First-principles data

* rhombohedral BaNiGa2 (R-3m), (10-10) slab, 7.2 Å film: SevenNet-l3i5 (machine-learned potential) surface energy σ 0.62 J/m2
* rhombohedral GeAs2Te4 (R-3m), P_Ge, 1 in 4: r2SCAN+rVV10 (remark: doubtful) substitution energy E_sub 1.09 eV
* Ba2CaTeO6, thin (110)-oriented layer, about 12 Å thick, with Se for the outermost O: HISS+SOC E_vac − E_VBM 5.29 eV
* monoclinic Bi8Se3 (C2/m), P_Se (6-fold site), 1 in 9: HSE06+D3(BJ) calculated energy of the lowest unoccupied state relative to the highest occupied state 0.000 eV